DFT results

DFT (LDA) predicts that Ta₄Mo₂C₃ [P3m1] (on the lattice of Ta4Cr2C3) (remark: doubtful: the average over energy may be far from the value at the Fermi level itself, and can even change the other way) has a mean density of states in a window of roughly ±0.2 eV centred on E_F of 0.331 states/eV per atom. DFT-r2SCAN gives Pd₃AuZn [C2/c] a unit cell dimension a of 4.738 Å, a b of 13.99 Å, a cell parameter along the c axis of 4.755 Å, a crystal density of 12.76 g/cm3, an avg. NN distance r_NN of 2.731 Å and a conventional-cell β of 106.2 °.